DFT results

r2SCAN meta-GGA gives the (0 1 0) surface plane of GdNbO$_4$ [C2/c, monoclinic] an adsorption energy of H2O on a metal or metalloid ion of -0.98 eV, an adsorption energy of NH3 on a metal or metalloid ion of -1.00 eV and an adsorption energy of H2O on a metal or metalloid ion less that of NH3 of 0.02 eV.
the study of doping limits (r2SCAN, against HSE06's band edges) gives Mg$_2$PtO$_4$ [P1, triclinic] a p-type doping limit above the valence-band top of 0.74 eV.
r2SCAN+rVV10 predicts that the (01$\bar{1}$2) surface plane of Hg$_3$(BF$_4$)$_2$ClF$_3$ [R$\bar{3}$, rhombohedral] (remark: about 0.6 eV more on a face of like energy) has a semilocal ionisation energy of 8.73 eV and a semilocal electron affinity of 6.00 eV.
r2SCAN meta-GGA predicts that the (100) surface of LiMg4RhF12 [I41md] has an ionization energy of 7.19 eV.
HSE06 hybrid DFT gives NaY15In15AsO48 [P1] an energy above competing phases of 73 meV/atom.
r2SCAN meta-GGA gives Cs$_5$Ge$_3$ [P1, triclinic] (remark: the magnetic order is undecided) a net magnetic moment of 0.06 μB/atom.
r2SCAN meta-GGA gives NaTa$_7$W$_6$Bi$_2$ [P4/mmm, tetragonal] a density of 15.49 g/cm³, an energy above competing phases of 77 meV/atom, a cohesive energy of 6.87 eV/atom and a states at Fermi level of 0.54 per eV per atom.
r2SCAN meta-GGA gives the (10-10) surface of ErScNi [P-62m] (no spin) a surface energy of 1.31 J/m2.
r2SCAN meta-GGA predicts that Zr$_9$Be$_8$PbSi$_8$Bi [P2/m, monoclinic] has a shear modulus of 75 GPa and a Young's modulus of 183 GPa.
HSE06 hybrid DFT predicts that Cu5In17Se28 [P1] has a computed band gap of 0.30 eV.
r2SCAN meta-GGA predicts that the (1 0 3) surface plane of MgNi$_2$Si$_2$ [I4/mmm, tetragonal] (no spin) has a work function of 4.45 eV.
r2SCAN meta-GGA gives Ti$_3$Mo$_2$Au$_3$C$_4$ [P$\bar{3}$m1, trigonal] a volume of 12.6 Å³/atom.